At the r2SCAN with HSE06's shift level, a-Al34Si7.5O43.9N14.6 (remark: a learned potential made the glass) shows a calculated Tauc-plot optical bandgap of 4.95 eV and a RI at 633 nm of 1.772.

At the r2SCAN with HSE06's shift level, amorphous Zr77Al23 oxynitride with 19% N (remark: a learned potential made the glass) shows a calculated Tauc-plot optical bandgap of 3.91 eV and a RI at 633 nm of 2.266.

According to r2SCAN with HSE06's shift, a-Si20.4Ca12.7Na4.1Mg3.7O59.2 (remark: a learned potential made the glass) has a calculated Tauc-plot optical bandgap of 6.14 eV and a RI at 633 nm of 1.605.

At the r2SCAN with HSE06's shift level, a-Al26.8Ca16.5O56.7 (remark: a learned potential made the glass) shows a calculated Tauc-plot optical bandgap of 5.35 eV and a RI at 633 nm of 1.692.

According to r2SCAN with HSE06's shift, a-Nb21.4La10.1O68.6 (remark: a learned potential made the glass) has a calculated Tauc-plot optical bandgap of 4.43 eV and a RI at 633 nm of 2.094.

According to r2SCAN with HSE06's shift, amorphous Ta39Hf34La27 oxide (remark: a learned potential made the glass) has a calculated Tauc-plot optical bandgap of 5.03 eV and a RI at 633 nm of 2.079.

At the r2SCAN with HSE06's shift level, amorphous Al44Hf24Sc21Y11 oxynitride with 30% N (remark: a learned potential made the glass) shows a calculated Tauc-plot optical bandgap of 4.14 eV and a RI at 633 nm of 2.079.

At the r2SCAN with HSE06's shift level, a-Al22.2La18.9O52.9N5.9 (remark: a learned potential made the glass) shows a calculated Tauc-plot optical bandgap of 4.45 eV and a RI at 633 nm of 1.928.